the gas-phase dissociative electron attachment e⁻ + Cr(PF3)3 → Cr(PF3)2 + PF3⁻ | PBE0-D3(BJ)//ωB97X-D3(BJ) (remark: not checked against measurements; a ground state's spin is unsure) | thermochemical threshold at 0 K 1.38 eV
gas-phase dissociative ionization e⁻ + Mo(O)EtCl → MoEtCl⁺ + O + 2 e⁻ | B2GP-PLYP-D3(BJ)//ωB97X-D3(BJ) (remark: not checked against measurements; a ground state's spin is unsure) | thermochemical threshold at 0 K 14.23 eV
gas-phase dissociative ionization e⁻ + GaMe2(nPr) → GaMe(nPr)⁺ + CH3 + 2 e⁻ | B2GP-PLYP-D3(BJ)//ωB97X-D3(BJ) (remark: not checked against measurements) | thermochemical threshold at 0 K 8.88 eV
gas-phase dissociative ionization e⁻ + Hf(NH2)2(NMe2) → Hf(NH2)(NMe2)⁺ + NH2 + 2 e⁻ | CCSD(T)//ωB97X-D3(BJ) (remark: not checked against measurements) | thermochemical threshold at 0 K 10.37 eV
the gas-phase dissociative ionization e⁻ + PhNHMe → C7H8N⁺ (SMILES C[N]c1ccccc1) + H + 2 e⁻, parent molecule: N-methylaniline | r2SCAN-D4//ωB97X-D3(BJ) | thermochemical threshold at 0 K 11.25 eV
the gas-phase dissociative ionization e⁻ + SiH2F → SiH2 + F⁺ + 2 e⁻ | CCSD(T)//ωB97X-D3(BJ) (remark: not checked against measurements) | thermochemical threshold at 0 K 22.69 eV
gas-phase EI fragmentation pathway CH3CHFCH3 + e⁻ → CH3CFCH3 + H⁺ + 2e⁻, parent molecule: 2-fluoropropane | r2SCAN-D4//ωB97X-D3(BJ) | thermochemical threshold at 0 K 17.47 eV
the gas-phase ion-pair formation e⁻ + Ir(iPr-amd)(CO) → Ir(iPr-amd)⁻ (rearranged) + CO⁺ + e⁻, iPr-amd: N,N'-diisopropylacetamidinato | r2SCAN-D4//ωB97X-D3(BJ) (remark: not checked against measurements; includes a large, rough spin-orbit shift; a ground state's spin is unsure) | thermochemical threshold at 0 K 16.58 eV
gas-phase EI fragmentation pathway AlH(AsH3) + e⁻ → Al(AsH3) + H⁺ + 2e⁻ | B2GP-PLYP-D3(BJ)//ωB97X-D3(BJ) (remark: not checked against measurements; the neutral has a lower form) | thermochemical threshold at 0 K 16.49 eV
gas-phase dissociative electron attachment e⁻ + ZnEt2(NH3) → ZnEt(NH3) + C2H5⁻ | PBE0-D3(BJ)//ωB97X-D3(BJ) (remark: not checked against measurements) | thermochemical threshold at 0 K 3.13 eV
gas-phase dissociative ionization e⁻ + GeH3(SMe) → GeH2(SMe) + H⁺ + 2 e⁻ | CCSD(T)//ωB97X-D3(BJ) (remark: not checked against measurements) | thermochemical threshold at 0 K 17.06 eV
dipolar dissociation (DD) channel e⁻ + CrO(OH) → [OH]⁻ + [CrO]⁺ + e⁻ (gas phase) | r2SCAN-D4//ωB97X-D3(BJ) (remark: not checked against measurements) | thermochemical threshold at 0 K 11.37 eV
gas-phase EI fragmentation pathway Mo(O)H + e⁻ → MoH + O⁺ + 2e⁻ | B2GP-PLYP-D3(BJ)//ωB97X-D3(BJ) (remark: not checked against measurements) | thermochemical threshold at 0 K 19.72 eV
gas-phase dissociative ionization e⁻ + RuEt(CO)2 → Ru(CO)2 + C2H5⁺ + 2 e⁻ | B2GP-PLYP-D3(BJ)//ωB97X-D3(BJ) (remark: not checked against measurements) | thermochemical threshold at 0 K 10.47 eV
gas-phase dissociative electron attachment e⁻ + Co(CO)2(NO)(NCMe) → Co(CO)2(NO)⁻ + MeCN, NCMe: acetonitrile | ωB97M-V//ωB97X-D3(BJ) (remark: not checked against measurements; spin-contaminated) | thermochemical threshold at 0 K -0.68 eV
gas-phase dipolar dissociation e⁻ + Fe(CO)2(NO) → Fe(CO)(NO)⁻ + CO⁺ + e⁻ | PBE0-D3(BJ)//ωB97X-D3(BJ) (remark: not checked against measurements) | thermochemical threshold at 0 K 14.10 eV